compound; symmetry; method; calculated smallest direct gap [eV]; observed
Sb2S3; P-1, no. 2; LDA; 1.980; Sb2S3 (Pnma): smallest direct gap 1.72 eV (single crystal, optical absorption)